Computed values

| compound | symmetry | system | functional | remark | result | measured |
|---|---|---|---|---|---|---|
| monoclinic AuNi2SbO4 | P2/m, no. 10 | - | DFT-r2SCAN | - | density of states within about 0.2 eV of the Fermi level 0.519 states/eV per atom | - |
| Hf2PtNiSi4 | Pm | - | DFT (LDA) | - | density of states within about 0.2 eV of the Fermi level 0.336 states/eV per atom | - |
| TaCrAlC | P63mc | - | DFT (LDA) | - | density of states within about 0.2 eV of the Fermi level 0.585 states/eV per atom | - |
| trigonal Co2PdNi3 | P3m1, no. 156 | -4.5% equibiaxial strain in (0001), other strain components zero | DFT-PBEsol | - | density of states within about 0.2 eV of the Fermi level 1.072 states/eV per atom; spin polarisation near the Fermi level -69.51 %; largest spin moment on one atom 1.664 μB; energy relative to the unstrained cell 91.94 meV/atom; mean in-plane stress, positive in tension -33.12 GPa | - |
| tetragonal NbGa3 | I4/mmm, no. 139 | - | DFT-PBEsol | - | density of states within about 0.2 eV of the Fermi level 0.160 states/eV per atom; mean Fermi velocity 3.507 10⁵ m/s; Drude plasma energy (mean over directions) 2.306 eV; Drude plasma energy (in the basal plane) 2.222 eV; Drude plasma energy (along c) 2.466 eV; resistivity times mean free path, ρλ (mean over directions) 44.63 10⁻¹⁶ Ω m² | - |
| rhombohedral ordered Sn0.1Ge0.9 | R3m, no. 160 | - | AM05 | doubtful: the k-mesh, or the interpolation on it, may be too coarse | density of states within about 0.2 eV of the Fermi level 0.038 states/eV per atom | - |
| Ni4SiGe3 | Pm | - | optB88-vdW | - | density of states within about 0.2 eV of the Fermi level 0.307 states/eV per atom | - |
| corundum-type Ti2O3 | R-3c | - | BLYP | doubtful | density of states within about 0.2 eV of the Fermi level 0.454 states/eV per atom | - |
| orthorhombic Sr2Cu3O5 | Immm, no. 71 | (100) biaxial strain, ε = -2% | DFT-PBEsol | - | density of states within about 0.2 eV of the Fermi level 0.409 states/eV per atom; energy relative to the unstrained cell 10.00 meV/atom; mean in-plane stress, positive in tension -6.657 GPa | - |
| hexagonal RhCu | P-6m2, no. 187 | +2% equibiaxial strain in (0001), other strain components zero | DFT-PBEsol | - | density of states within about 0.2 eV of the Fermi level 1.399 states/eV per atom; mean Fermi velocity 2.695 10⁵ m/s; spin polarisation near the Fermi level -15.94 %; largest spin moment on one atom 0.267 μB; energy relative to the unstrained cell 15.09 meV/atom; mean in-plane stress, positive in tension 9.486 GPa | - |
| cubic Cu2AgIn | F-43m, no. 216 | with the lattice vectors of Li2AgIn | DFT (LDA) | - | density of states within about 0.2 eV of the Fermi level 0.289 states/eV per atom; mean Fermi velocity 12.29 10⁵ m/s | - |
| trigonal TiMoS3Se | P3m1, no. 156 | - | DFT-PBE | doubtful | density of states within about 0.2 eV of the Fermi level 0.187 states/eV per atom | - |
| Co2Ni2SiGe3 | Pm | - | DFT-r2SCAN | - | density of states within about 0.2 eV of the Fermi level 0.315 states/eV per atom | - |
| monoclinic FeCo2Pd5 | Pm, no. 6 | - | PW91 | - | density of states within about 0.2 eV of the Fermi level 0.904 states/eV per atom; spin polarisation near the Fermi level -66.48 %; largest spin moment on one atom 2.965 μB | - |
| trigonal Pb3C2Ge | P3m1, no. 156 | - | RPBE | - | density of states within about 0.2 eV of the Fermi level 0.240 states/eV per atom | - |
| tetragonal Pb4C3Ge | P-4m2, no. 115 | - | rSCAN | doubtful | density of states within about 0.2 eV of the Fermi level 0.155 states/eV per atom | - |
| rhombohedral RhNi | R-3m, no. 166 | - | revTPSS | - | density of states within about 0.2 eV of the Fermi level 1.480 states/eV per atom; mean Fermi velocity 3.462 10⁵ m/s; spin polarisation near the Fermi level -24.46 %; largest spin moment on one atom 0.786 μB | - |
| rhombohedral NaAg4Sb2 | R-3m, no. 166 | - | DFT-PBE | - | density of states within about 0.2 eV of the Fermi level 0.300 states/eV per atom | - |
| trigonal ordered ReSe1.5Te0.5 | P3m1, no. 156 | with the lattice vectors of W2Se3Te | PBE+D3(BJ) | - | density of states within about 0.2 eV of the Fermi level 0.782 states/eV per atom; spin polarisation near the Fermi level 18.93 %; largest spin moment on one atom 0.436 μB | - |
| IrMoO5 | Amm2 | -2.4% biaxial strain in the (001) plane, other dimensions held | DFT-r2SCAN | - | density of states within about 0.2 eV of the Fermi level 0.223 states/eV per atom; energy relative to the unstrained cell 31.76 meV/atom; mean in-plane stress, positive in tension -16.91 GPa | - |
| CsN2 | I4/mmm | - | DFT (LDA) | - | density of states within about 0.2 eV of the Fermi level 0.568 states/eV per atom; mean Fermi velocity 4.206 10⁵ m/s | - |
| monoclinic Se | C2/m, no. 12 | at p = 6 GPa | DFT-r2SCAN | doubtful | density of states within about 0.2 eV of the Fermi level 0.094 states/eV per atom | - |
| GaAlNP | Pmm2 | -0.75% uniaxial strain along [100] | DFT-PBEsol | doubtful | density of states within about 0.2 eV of the Fermi level 0.057 states/eV per atom | - |
| hexagonal TiAg | P-6m2, no. 187 | - | AM05 | - | density of states within about 0.2 eV of the Fermi level 1.307 states/eV per atom; mean Fermi velocity 2.662 10⁵ m/s | - |
| orthorhombic AlSb | Cmcm, no. 63 | - | DFT-PBE | - | density of states within about 0.2 eV of the Fermi level 0.396 states/eV per atom; shear modulus (Hill average) 25.73 GPa; Young's modulus (Hill average) 64.31 GPa; energy relative to the zinc blende structure 191.4 meV/atom | AlSb (zincblende, F-43m): shear modulus = 31.1 GPa (isotropic polycrystal average), Young's modulus = 79.4 GPa (isotropic polycrystal average) |
| rock-salt NbC | - | - | DFT-PBE | - | density of states within about 0.2 eV of the Fermi level 0.356 states/eV per atom; mean Fermi velocity 8.269 10⁵ m/s; shear modulus (Hill average) 206.1 GPa; Young's modulus (Hill average) 503.5 GPa; elastic constant C11 660.0 GPa; elastic constant C12 121.8 GPa | shear modulus = 167 GPa (average shear modulus), Young's modulus = 580 GPa, C11 = 620 GPa (rock salt, single crystal), C12 = 200 GPa (rock salt, single crystal) |
| WC-type NbN | P-6m2, no. 187 | - | PBE+SOC | - | density of states within about 0.2 eV of the Fermi level 0.116 states/eV per atom | - |
| hexagonal Na2Hg2CSe | P-6m2, no. 187 | - | LDA (VWN) | - | density of states within about 0.2 eV of the Fermi level 0.274 states/eV per atom | - |
| tetragonal YPbPS | P4/mmm, no. 123 | (001) biaxial strain, ε = +2.4% | DFT-r2SCAN | - | density of states within about 0.2 eV of the Fermi level 0.055 states/eV per atom; energy relative to the unstrained cell 16.04 meV/atom; mean in-plane stress, positive in tension 4.173 GPa | - |
| monoclinic MnFeCo2Ni4 | C2/m, no. 12 | under uniaxial strain of -3.6% in the [001] direction | DFT-PBEsol | - | density of states within about 0.2 eV of the Fermi level 1.056 states/eV per atom; spin polarisation near the Fermi level -11.39 %; largest spin moment on one atom 2.746 μB; uniaxial stress, positive in tension -12.38 GPa | - |
| BaZr3O6 | P4/mmm | - | DFT-PBE | - | density of states within about 0.2 eV of the Fermi level 0.532 states/eV per atom | - |
| WReS3Se | - | sheet | DFT (LDA) | - | density of states within about 0.2 eV of the Fermi level 0.530 states/eV per atom | - |